First-principles data

[r2SCAN+rVV10] Zr(NEtMe)4 adsorbed on GaN(0001), with OH on three in four of the top Ga atoms and H2O on the rest, coverage 0.95 per nm², reacted: ZrC12H34N4 (with H2 from the surface, on O) (remark: not checked against measurements; the slab has an unscreened polarization field; the surface is metastable, as it has a lower form; other products may be lower): adsorption energy with surface reaction, referenced to the gas-phase molecule (exothermic negative) = -2.42 eV
[HSE06-D3//r2SCAN+rVV10] EtSH adsorbed on bare diamond(100), with symmetric dimers (2×1), coverage 0.99 per nm², reacted: split into C2H5S (on C) and H (on C), 1 S-H bond opened (remark: the same calculation in r2SCAN+rVV10 missed its lab check; other products may be lower): adsorption energy with surface reaction, referenced to the gas-phase molecule (exothermic negative) = -3.84 eV
[rev-vdW-DF2] NF3/Ta(110), clean surface, coverage 0.81 per nm², reacted: split into N (on Ta) and 3 × F (on Ta), 3 F-N bonds opened (remark: the same calculation in r2SCAN+rVV10 missed its lab check; other products may be lower): adsorption energy with surface reaction, referenced to the gas-phase molecule (exothermic negative) = -14.95 eV
[rev-vdW-DF2//r2SCAN+rVV10] acetylacetone (enol) adsorbed on hydroxylated monoclinic ZrO2(-111), with 2.3 terminal OH, 2.3 bridging OH and 2.3 H2O per nm², coverage 0.75 per nm², reacted: split into C5H7O2 (on Zr) and H (on O), 1 O-H bond opened (remark: not checked against measurements; other products may be lower): adsorption energy with surface reaction, referenced to the gas-phase molecule (exothermic negative) = -1.17 eV
[rev-vdW-DF2//r2SCAN+rVV10] HBr adsorbed on bare 4H-SiC(11-20), coverage 0.93 per nm², reacted: split into Br (on Si) and H (on C), 1 Br-H bond opened (remark: the same calculation in r2SCAN+rVV10 missed its lab check; other products may be lower): adsorption energy with surface reaction, referenced to the gas-phase molecule (exothermic negative) = -3.14 eV
[rev-vdW-DF2] SiH(NMe2)3 adsorbed on W(110), with half a layer of O in threefold hollows (2×1), coverage 0.88 per nm², reacted: split into SiC6H18N3 (on O) and H (on W), 1 Si-H bond opened (remark: not checked against measurements; other products may be lower): adsorption energy with surface reaction, referenced to the gas-phase molecule (exothermic negative) = -1.64 eV
[r2SCAN+rVV10] SiF4 adsorbate on a bare m-HfO2(001) slab, coverage 0.95 per nm², reacted: split into SiF3 (on Hf and O) and F (on Hf), 1 Si-F bond opened (remark: not checked against measurements; the surface is metastable, as it has a lower form; other products may be lower): adsorption energy with surface reaction, referenced to the gas-phase molecule (exothermic negative) = -3.26 eV
[RPBE-D3//r2SCAN+rVV10] Cl2 adsorbed on fluorinated bixbyite Y2O3(111), with 3.1 bridging F per nm², coverage 0.52 per nm², reacted: split into Cl (on Y) and Cl (on O), 1 Cl-Cl bond opened (remark: not checked against measurements; other products may be lower): adsorption energy with surface reaction, referenced to the gas-phase molecule (exothermic negative) = -1.65 eV
[RPBE-D3//r2SCAN+rVV10] AlMe2(OiPr) adsorbed on Ge(100)-(2×1), with one Cl on each dimer atom, coverage 0.78 per nm², reacted: AlC5H13OCl (with Cl from the surface, on Ge) (remark: not checked against measurements; counts from the monomer, though the vapour can be largely dimers; other products may be lower): adsorption energy with surface reaction, referenced to the gas-phase molecule (exothermic negative) = -0.45 eV
[vdW-DF2] C2H6 adsorbed on bare TiN(111), ending in Ti, coverage 1.08 per nm², reacted: split into C2H2 (on Ti) and 4 × H (on Ti), 4 C-H bonds opened (remark: the same calculation in r2SCAN+rVV10 missed its lab check; other products may be lower): adsorption energy with surface reaction, referenced to the gas-phase molecule (exothermic negative) = -4.79 eV
[ωB97M-V//r2SCAN+rVV10] adsorption structure of ClF3 on bare, non-hydroxylated β-Si3N4(0001), coverage 0.67 per nm², reacted: split into Cl (on N) and 3 × F (on Si), 3 Cl-F bonds opened (remark: not checked against measurements; its spin isn't that in which it was relaxed; the surface is metastable, as it has a lower form): adsorption energy with surface reaction, referenced to the gas-phase molecule (exothermic negative) = -12.73 eV
[rev-vdW-DF2//r2SCAN+rVV10] SiMe3(NHSiMe3) adsorbed on fluorinated rutile TiO2(110), with 5.2 terminal F and 5.2 bridging F per nm², coverage 0.87 per nm², reacted: Si2C6H19NF (with F from the surface, unbound), 1 Si-C bond opened and 1 C-N bond formed (remark: not checked against measurements; electrons probably enter the slab's conduction band, so it's sensitive to the cell and method; depends on the slab's thickness; the surface is metastable, as it has a lower form; other products may be lower): adsorption energy with surface reaction, referenced to the gas-phase molecule (exothermic negative) = -2.28 eV